compound  system  functional  VBM depth below vacuum [eV]
SnGeS₂Se₂  isolated sheet  GGA-PBEsol  5.94